{"formula": "K2CdThTe2S2", "sg": "P2/m", "xc": "PBEsol", "remark": "doubtful: the cell and its end members may not have kept one structure", "mixing enthalpy with respect to P2/m K2CdThTe4 and P2/m K2CdThS4 [meV per atom]": -10.22}